Computed values

With PBEsol, we obtain for Ti4PdHg (#123) (remark: without LO-TO splitting) a highest-frequency Γ mode without LO–TO splitting of 305 cm⁻¹.
With mBEEF, we obtain for BaAuO2 (C2/m) a computed band-gap energy of 0.00 eV.
With RPA@r2SCAN, we obtain for Na2CdTiO4 (I-4) a formation energy from the elements of -2.23 eV atom⁻¹.
Calculations on Rb2SeCl4IBr (#107) with EV93 yield a directional harmonic mean hole mass ⟨1/m_h*⟩⁻¹ of 1.548 m₀.
Calculations on wurtzite aluminium nitride (#186) (-2% uniaxial deformation along [0001]) with DD-r2SCANH yield a computed minimum direct band gap of 6.530 eV. Measurements on unstrained AlN (wurtzite, P63mc) find a band gap of 6.1 eV (0 K).
With PBEsol, we obtain for TiCu7 (#225) a computed band-gap energy of 0.00 eV.
With r2SCAN, we obtain for In2Ga4NP4As (P1) (+0.5% biaxial strain in the (100) plane) a lowest zone-center optical phonon frequency (negative if imaginary) of 69.11 cm⁻¹.
Calculations on Cs3RbSb2F10 (#38) with PBEsol yield a Γ-point frequency of the computational cell's topmost phonon branch of 515.5 cm⁻¹ and a formation energy referenced to the Cmcm phases of Rb2SbF5 and Cs2SbF5 of 0.787 meV atom⁻¹.
With PBEsol, we obtain for ordered Rb0.75K0.25I (#65) a lowest zone-center optical phonon frequency (negative if imaginary) of 24.29 cm⁻¹, an average ε_∞ of 2.888 and a directionally averaged long-wavelength refractive index of 1.700.
With PBEsol+SOC, we obtain for La2GaFeO6 (#148) (remark: not the ground state; doubtful: the gap is so narrow that the bands may be inverted) a directional harmonic mean hole mass ⟨1/m_h*⟩⁻¹ of 1.077 m₀.
Calculations on Ba2LaFeO6 (#225) with PBEsol (remark: not the ground state) yield a volume per atom of 14.4 A^3/atom.
Calculations on RbIn2ClBr2 (#139) with WC yield a computed band-gap energy of 1.72 eV.
With r2SCAN, we obtain for GeSnS2 (Amm2) a directional harmonic mean hole mass ⟨1/m_h*⟩⁻¹ of 0.167 m₀.
Calculations on V2NSb (#194) with PET-OMAD-S (machine-learned potential) yield a formation energy from the elements of -0.68 eV atom⁻¹.
Calculations on TaGa (#11) with r2SCAN+rVV10+SOC yield a computed band-gap energy of 0.00 eV.
With HSE06, we obtain for Cs2LiTlCl6 (#225) a computed minimum direct band gap of 2.873 eV.